| Compound | Space group | Case | Functional | Remark | Result |
|---|---|---|---|---|---|
| SnSi$_3$Ge$_4$ | P3m1, trigonal | - | DFT (PBEsol) | doubtful | electronic DOS in a window of about ±0.2 eV centered on the Fermi energy 0.044 states/eV per atom |
| IrWO$_6$ | P4/mmm, tetragonal | (100) in-plane biaxial strain of -1% | DFT (PBE) | - | electronic DOS in a window of about ±0.2 eV centered on the Fermi energy 0.391 states/eV per atom; strain energy E$_s$ 3.591 meV/atom; half-trace of the in-plane stress tensor (compression negative) -4.124 GPa |
| Nb3MoN4 | P-6m2 | - | DFT (PBE) | - | electronic DOS in a window of about ±0.2 eV centered on the Fermi energy 0.278 states/eV per atom |
| Ti3MoSi3Ge | Pmm2 | +2.4% biaxial strain in the (001) plane | DFT (PBEsol) | - | electronic DOS in a window of about ±0.2 eV centered on the Fermi energy 0.612 states/eV per atom; strain energy E$_s$ 8.211 meV/atom; half-trace of the in-plane stress tensor (compression negative) 4.143 GPa |
| Pb3SiC2 | P3m1 | at 3 GPa | AM05 | - | electronic DOS in a window of about ±0.2 eV centered on the Fermi energy 0.336 states/eV per atom |
| Fe3GaC | Pm-3m | - | DFT (LDA) | - | electronic DOS in a window of about ±0.2 eV centered on the Fermi energy 1.025 states/eV per atom; spin polarization near the Fermi level -48.28 %; maximum atom-resolved spin moment 0.945 μ_B |
| HfZrTiN3 | P3m1 | -2.4% biaxial strain in the (0001) plane | optB88-vdW | - | electronic DOS in a window of about ±0.2 eV centered on the Fermi energy 0.344 states/eV per atom |
| tetragonal Fe$_2$BaAs$_2$ | I4/mmm, tetragonal | ε$_{biax}$ = +2.4% in the (001) plane, all other strains zero | DFT (PBEsol) | - | electronic DOS in a window of about ±0.2 eV centered on the Fermi energy 0.626 states/eV per atom; strain energy E$_s$ 13.54 meV/atom; half-trace of the in-plane stress tensor (compression negative) 4.689 GPa |
| AgAl | C2/m, monoclinic | (100) in-plane biaxial strain of +1% | PBE+D4 | - | electronic DOS in a window of about ±0.2 eV centered on the Fermi energy 0.351 states/eV per atom; average Fermi velocity 9.607 10⁵ m/s; strain energy E$_s$ 1.127 meV/atom; half-trace of the in-plane stress tensor (compression negative) 0.954 GPa |
| Ni$_2$BaAs$_2$ | C2/m, monoclinic | (001) in-plane biaxial strain of -0.8% | DFT (r2SCAN) | - | electronic DOS in a window of about ±0.2 eV centered on the Fermi energy 0.652 states/eV per atom |
| Ga$_2$Nb$_3$Ta$_3$ | Pmm2, orthorhombic | uniaxial strain ε = -3% along [100] | DFT (PBEsol) | - | electronic DOS in a window of about ±0.2 eV centered on the Fermi energy 1.198 states/eV per atom; strain energy E$_s$ 13.39 meV/atom; uniaxial stress (+ tensile, − compressive) -9.139 GPa |
| SnCu$_2$Au | Amm2, orthorhombic | (001) in-plane biaxial strain of -0.5% | DFT (LDA) | - | electronic DOS in a window of about ±0.2 eV centered on the Fermi energy 0.285 states/eV per atom |
| NbSiC2 | R3m | -0.75% uniaxial strain along [1-100] | DFT (PBEsol) | - | electronic DOS in a window of about ±0.2 eV centered on the Fermi energy 0.460 states/eV per atom; average Fermi velocity 3.416 10⁵ m/s; strain energy E$_s$ 0.807 meV/atom; uniaxial stress (+ tensile, − compressive) -2.341 GPa |
| WZrSe$_2$Te$_2$ | P2/m, monoclinic | - | PBE+D3(BJ) | - | electronic DOS in a window of about ±0.2 eV centered on the Fermi energy 0.556 states/eV per atom |
| NiCoGe$_2$ | Pmc2$_1$, orthorhombic | lattice fixed to that of PdNiGe$_2$ | DFT (PBE) | - | electronic DOS in a window of about ±0.2 eV centered on the Fermi energy 0.430 states/eV per atom |
| Ga2PBr | P4/mmm | - | DFT (PBEsol) | - | electronic DOS in a window of about ±0.2 eV centered on the Fermi energy 0.336 states/eV per atom; average Fermi velocity 7.520 10⁵ m/s |